Calculations on Zr3Se5Te in R3 (-3% biaxial strain in the (0001) plane) with r2SCAN+D3(BJ) yield a cell length a of 6.417 angstrom, a unit-cell edge length c of 19.22 angstrom, a ρ of 5.786 g cm⁻³, an average nearest-neighbour interatomic distance of 2.688 angstrom, a shortest Te–neighbor distance in the first coordination shell of 2.878 angstrom and a maximum distance from Te to its first-shell neighbors of 2.878 angstrom.
Calculations on C7H13ClN2O5 in P21/c (+3.6% shear strain between [001] and [010]) with r2SCAN+D3(BJ) yield a CBM effective mass of 3.75 m_0.
Calculations on MnPt10 in C2/m with WC yield a magnetic moment of 0.39 μB/atom.
With r²SCAN, we obtain for MoWN2 in P-6m2 (at 10 GPa) a volume of 9.9 Å^3/atom.
With r²SCAN, we obtain for AgCa2AlTe4 in I-42m a c13 of 30.70 GPa, a c33 of 48.14 GPa, a c44 of 1.62 GPa, a polycrystalline Poisson's ratio ν (Hill average) of 0.441, a polycrystalline longitudinal sound velocity of 3.100 km/s and a polycrystalline transverse sound velocity of 1.006 km/s.
With r²SCAN, we obtain for Ba6SbP5 in P31m a calculated minimum direct energy gap of 0.811 eV.
Calculations on Zn5In2O8 in I-4m2 with r²SCAN (remark: doubtful) yield a harmonic average of the effective mass of holes over crystal directions of 0.647 m_0.
With GGA-PBEsol, we obtain for C13H11Br2N2Sb in Cm (+1% equibiaxial strain in (001)) (remark: doubtful: the cell may not be fully relaxed) a harmonic average of the effective mass of holes over crystal directions of 8.436 m_0.